First-principles data

HSE06 hybrid DFT run on BiSbSe2Te, atomically thin sheet (remark: doubtful: it includes the strain energy of another functional's geometry) finished: mixing energy relative to isostructural Bi2Se2Te and Sb2Se2Te sheets = -3.529 meV per atom